compound & symmetry & case & method & remark & result \\
\hline
the reaction CH3N(CH3)CH2CN(CH2)CH3* → CH3N(CH3)CH2CN(CH)CH3* + H* on Al/Co-terminated CoAl(110) & - & - & optB88-vdW//rev-vdW-DF2 & not checked against measurements & reaction energy E$_{rxn}$, non-interacting separate adsorbates -0.41 eV \\
gas-phase dissociative electron attachment e⁻ + Te(SMe)2 → Te(SMe)⁻ + SMe & - & - & CCSD(T)//ωB97X-D3(BJ) & not checked against measurements & 0 K thermochemical limit for the reaction 0.15 eV \\
gaseous RhF4 & - & name: rhodium tetrafluoride & CCSD(T)//ωB97X-D3(BJ) & not checked against measurements; a ground state's spin is unsure & adiabatic ionisation potential (AIP) 12.35 eV \\
AlN & - & C-for-Al substitution (C$_{\mathrm{Al}}$), spin-1/2 center with charge 0, near-Cs symmetry & PBEsol on HSE06 geometries & - & total spin-up minus spin-down population of the Al atoms 0.21 electrons; total spin-up minus spin-down population of the C atoms 0.56 electrons; total spin-up minus spin-down population of the N atoms 0.23 electrons \\
Si substituting Co at the Σ3 (112)[1$\bar{1}$0] symmetric tilt GB in Fm3̄m fluorite CoSi$_2$ & - & one antisite per 1.04 nm² of boundary area & r2SCAN & not checked against measurements & ΔE$_{seg}$ for the lowest-energy segregation site, bulk CoSi$_2$ substitutional reference (negative = attractive) -0.46 eV \\
amorphous In-Ga oxide (In:Ga = 1:5) & - & O atom (bonded to 3 Ga; 2.95 Å from the defect) at interstitial H (charge -1; as H on metal; nearest metals Ga at 1.7 Å, In at 2.0 Å, Ga at 3.1 Å, Ga at 3.2 Å and Ga at 3.2 Å) & r2SCAN & not checked against measurements; a learned potential made the glass; usually not the lowest form at this charge; includes a lasting rearrangement of the glass; without the cell's charged background, about 0.2 eV higher per unit of positive charge; with the core hole its sign may differ & O 1s XPS binding energy shift (initial-state approximation) referenced to the mean of all O sites in the defect-free film -0.49 eV; initial-state contribution to the O 1s binding energy shift, referenced to the same atom with no defect present -0.31 eV \\
β-Si$_3$N$_4$(0001) surface with 6.0 NH$_2$ and 6.0 NH groups per nm² & - & C atom (in C9H24HfN3; bonded to 3 H and N; C-N 1.45 Å) of the adsorbed product of the step N-H* + Hf(NEtMe)4 → N-Hf(NEtMe)3* + HNEtMe, at a coverage of 0.67/nm² & HSE06 ΔSCF on r2SCAN+rVV10 geometries & its lab check passed, but had no case like this; the product may have lower forms & C 1s binding energy (referenced to the vacuum level of the adsorbate-free surface, calibrated to one measured line) 289.51 eV \\
vacancy-compensated Sr-doped Pca2₁ ZrO$_2$, Sr on 3.12% of cation sites and vacancies on 1.56% of O sites & - & epitaxial constraint: polar phase (001), biaxial strain -3%, orientation of lowest energy for this phase, 1 SQS, Zr$_{31}$SrO$_{63}$ & r2SCAN+rVV10 & - & Q$_{Bader}$(Sr), mean 1.59 e; Q$_{Bader}$(Zr), mean 2.68 e; Q$_{Bader}$(O), mean -1.34 e \\
metathesis reaction MoBr$_4$ + Si$_2$H$_6$ → MoHBr$_3$ + SiH$_3$SiH$_2$Br in the gas phase & - & - & PW6B95-D3(BJ)//ωB97X-D3(BJ) & not checked against measurements & reaction enthalpy ΔH$_r$ (298 K) 39.6 kJ/mol \\
a single Al adatom at a close-packed step of Al(100) & - & - & RPBE & the same calculation in r2SCAN+rVV10 missed its lab check on metal adatoms & E$_{ads}$ at the step foot (vs. free atom, negative = bound) -2.924 eV \\
interstitial O near the interface of amorphous HfO2 on amorphous In3GaZn2O8 & - & 1.0 Å into the amorphous HfO2 from interface 1, bonded to 1 In + 2 O at charge +2, bonded to 1 Hf + 1 In + 1 Zn at charge -2 & HSE06 & one site in one model; a metastable level; the glass itself may hold the carrier; this method missed its lab check & (0/-1) charge transition level above the a-In$_3$GaZn$_2$O$_8$ VBM 1.98 eV; trap level (0/-1) below E$_C$ of a-In$_3$GaZn$_2$O$_8$ 0.28 eV; (0/-1) charge transition level above the a-HfO$_2$ VBM 2.41 eV; trap level (0/-1) below E$_C$ of a-HfO$_2$ 3.15 eV \\
Cr3Si-type Nb$_3$Rh & - & r2SCAN-optimized geometry & LAK & - & average Fermi velocity 4.90 ×10⁵ m/s \\
pristine Si(100) in the p(2×2) buckled-dimer reconstruction after an uptake of 5.1 HCl nm⁻² & - & recoil ejection of SiHCl from the surface, single trajectory, recoil energy 6.046 eV, whole SiHCl group kicked along the outward surface normal, 2 Si–Si bonds to the surface, group's Si atom 1.93 Å below the topmost atom, 1.18 nm² cell, 0 K & r2SCAN molecular dynamics & - & potential energy change at 13.68 fs 0.91 eV; potential energy change at 26.87 fs 2.16 eV; potential energy change at 44.47 fs 3.57 eV; potential energy change at 75.27 fs 4.98 eV; potential energy change at 138.68 fs 4.83 eV; potential energy change at 217.17 fs 4.89 eV \\
gas-phase ion-pair formation e⁻ + MoO(OEt) → Mo(OEt)⁺ + O⁻ + e⁻ & - & - & B2GP-PLYP-D3(BJ)//ωB97X-D3(BJ) & not checked against measurements & 0 K thermochemical limit for the reaction 12.51 eV \\
cubic Ge & Fd$\bar{3}$m, #227 & P on Ge's site at the 90° Shockley partial, Burgers vector 1/6⟨112⟩, line along ⟨110⟩, glide plane (111), core structure: glide set, with the double-period reconstruction, one defect per 16.1 Å of line & r2SCAN & this method missed its lab check in Si & defect–dislocation binding energy at E$_F$ = E$_V$ + 0.02 eV, positive for attraction 0.38 eV; defect–dislocation binding energy at E$_F$ = E$_V$ + 0.24 eV, positive for attraction 0.38 eV \\
cubic AlAs & F$\bar{4}$3m, #216 & slip by 1/2[1-10] on (111), shuffle-set slip, ε$_{zz}$ = +3% (z along the slip-plane normal), with the work term for the corresponding constant stress & HSE06 on r2SCAN geometries & not checked against measurements & unstable stacking fault energy γ$_{usf}$ with relaxation only normal to the slip plane 1242 mJ/m² \\
F adatom on Si-terminated NbSi$_2$(10$\bar{1}$2) & - & - & optB88-vdW//rev-vdW-DF2 & the same calculation in rev-vdW-DF2 missed its lab check on binding energies & harmonic ΔG$_{ads}$ at 200 °C, 10 Pa -4.10 eV; harmonic ΔG$_{ads}$ at 300 °C, 10 Pa -3.88 eV; harmonic ΔG$_{ads}$ at 400 °C, 10 Pa -3.67 eV \\
P21/c-phase ZrO$_2$ with an uncompensated oxygen-vacancy concentration of 4.69% of oxygen sites & - & variable-cell relaxation to zero stress, Zr$_{32}$O$_{61}$ supercell & PBEsol & not checked against measurements & smallest pseudocubic lattice constant 5.118 angstrom; second-longest pseudocubic lattice parameter 5.215 angstrom; longest pseudocubic lattice parameter 5.270 angstrom \\
Ti5Si3 & P63/mcm & interstitial Ti, having pushed one Si off its site & r2SCAN + defect scattering theory & not checked against measurements; only the initial slope, as a whole at.% may add far less; less reliable, as a host atom has left its site & isotropic average of the dilute-limit defect resistivity per at.% 119 μΩ cm per at.%; Δρ$_0$,a/c in the dilute limit 151 μΩ cm per at.%; out-of-plane (c-axis) residual resistivity per at.%, dilute limit 54.8 μΩ cm per at.% \\
perovskite SrTiO3 with 3 Hf for Ti in 8 formula units & - & one quasi-random cell, stress-free, space group P1, pseudocubic axes a ≤ b ≤ c & LDA & not checked against measurements; the cell is polar, so this may be a frozen ferroelectric's response; omits the quantum motion that keeps real SrTiO3 non-polar; includes local shifts around the defects & ionic polarisation using formal charges 9.9 μC/cm² \\
bare Rh(111) & - & C atom (in C2H6Al; bonded to 3 H and Al, and to Rh of the surface) of reacted AlHMe2 (split into C2H6Al (on Rh) and H (on Rh)), coverage 1.01 per nm² & RPBE ΔSCF on r2SCAN+rVV10 geometries & its lab check passed, but had no case like this; other products may be lower & carbon 1s electron binding energy below the Fermi level after calibration against a single experimental peak 283.51 eV \\
O vacancy near the amorphous Al$_2$O$_3$/amorphous SiO$_2$ interface & - & 5.2 Å into the a-Al$_2$O$_3$ layer from interface 1, bonded to 4 Al, E$_F$ at E$_V$(a-Al$_2$O$_3$), reference: O$_2$ molecules & HISS & one site in one model; includes a wider rearrangement of the stack; not converged with the cell's size; not checked against measurements & ΔE$_f$, charge state +1 2.82 eV \\
a-InGaZnO$_4$ (low density, 5.24 g/cc) & - & Ga atom (bonded to 4 O; 3.62 Å from the defect) at interstitial H (charge -1; as a hydroxyl; nearest metals Zn at 2.7 Å, In at 2.7 Å, Ga at 3.0 Å, Ga at 3.1 Å and In at 3.2 Å) & r2SCAN & not checked against measurements; a learned potential made the glass; metals trap two of the electrons, and in HSE06 such forms are almost never as stable as charge +1; includes a lasting rearrangement of the glass; without the cell's charged background, about 0.2 eV higher per unit of positive charge; with the core hole its sign may differ & Ga 1s XPS binding energy shift (initial-state approximation) referenced to the mean of all Ga sites in the defect-free film 0.16 eV; initial-state contribution to the Ga 1s binding energy shift, referenced to the same atom with no defect present -0.01 eV \\
gas-phase reaction H2O + SiH(OSiH3)3 → H2 + Si(OH)(OSiH3)3 & - & second reactant: a molecular model of a hydride; surface modeled: silica & PW6B95-D3(BJ)//ωB97X-D3(BJ) & not checked against measurements & activation enthalpy ΔH‡ at 298 K for the singlet pathway from isolated reactants 134.4 kJ/mol \\
the aqueous equilibrium [SiO(OH)3]⁻ + C2H5NO2 ⇌ [Si(C2H3NO2)(OH)3]⁻ + H2O & - & ligand, in any protonation state: acetohydroxamate & ωB97M-V/SMD//B3LYP-D4 with 12 explicit outer waters & not checked against measurements, and ωB97M-V/SMD's mean absolute error on binding constants is 1.8 log units & log K at 25 °C 0.1; standard Gibbs free energy of reaction at 25 °C -0.4 kJ/mol \\
O vacancy in amorphous In–Ga–Zn–O with a cation ratio In:Ga:Zn of 5:1:6 & - & - & HSE06 (relaxed in HSE06) + transition-state theory with r2SCAN prefactors & a learned potential made the glass; not checked against measurements & standard deviation over samples of E$_a$ for defect diffusion, charge state +2, T from 100 to 400 °C 0.23 eV \\
gas-phase bond fission of MgClBr yielding MgBr + Cl & - & - & B2GP-PLYP-D3(BJ)//ωB97X-D3(BJ) & not checked against measurements & bond strength (BDE, 0 K) 4.62 eV \\
bare Mo(110) & - & ordered monolayer of the phosphonic acid C12H11O3P (R-PO(OH)2 → RPO3H* + ½ H2, R = biphenyl-4-yl), 4.77 molecules per nm², 2 per cell & BEEF-vdW on rev-vdW-DF2 geometries & this kind of calculation missed its lab check; such changes were mostly too negative & ΔΦ -2.26 eV \\
interstitial F in amorphous In-Ga-Zn oxide (In:Ga:Zn = 3:1:1) & - & at a site where it rests at charge -1 as a fluoride ion, with F bonded to Ga at 1.95 Å, Zn at 2.12 Å, In at 2.25 Å, Fermi level at the conduction band minimum, against ½F2 & HSE06 (relaxed in HSE06) & a learned potential made the glass; not checked against measurements; one site in one model; includes a lasting rearrangement of the glass & ΔE$_f$ (charge -1) -2.93 eV \\
clean RuAl(110) slab & - & surface Al atom (bonded to 6 Ru and 2 Al, and to O of the adsorbate; level with the adsorbate-free surface's top heavy atom) beside reacted SOCl2 (split into OS (on Al and Ru) and 2 × Cl (on Al and Ru)), at a coverage of 1.00/nm² & r2SCAN+rVV10 & other products may be lower & smallest bonded Al–Ru distance 2.53 angstrom; Al-Ru bond length (max) 2.76 angstrom; shortest Al–Al bond length 2.90 angstrom; maximum Al–Al bond length 2.95 angstrom; distance from surface Al to the bonded O atom of the adsorbate 1.85 angstrom \\
θ-Al$_2$O$_3$ & - & F-for-O substitution (F$_{\mathrm{O}}$), charge 0, spin 1/2, on the O site with 3 Al at a mean 1.79 Å, about Cs symmetry, nucleus: Al with 6 O at 1.87 to 2.00 Å, 3.35 Å from the atom with the most spin, mean of 2 alike & DD-PBE0 on HSE06 geometries & this charge is never the stable one & quadrupole coupling constant C$_Q$(²⁷Al) -2.93 MHz; ∫(ρ↑ − ρ↓) dV over the atom's Voronoi cell 0.004 electrons \\
hydroxylated monoclinic HfO2(-111), with 2.3 terminal OH and 2.3 bridging OH per nm² & - & C atom (in C12H27HfO3; bonded to 3 H and C; one of 9 alike) of the adsorbed product of the step O-H* + Hf(OtBu)4 → O-Hf(OtBu)3* + tBuOH, coverage 0.76 per nm² & r2SCAN ΔSCF on r2SCAN+rVV10 geometries & its lab check passed, but had no case like this; the product may have lower forms & C 1s binding energy (referenced to the vacuum level of the adsorbate-free surface, calibrated to one measured line) 290.21 eV \\